{"formula": "ScTa electrode on a-Al2O3", "xc": "r2SCAN", "remark": "a learned potential made the glass", "work function of the separated electrode [eV]": 3.03, "work of separation W_sep without relaxation [J m-2]": 3.93}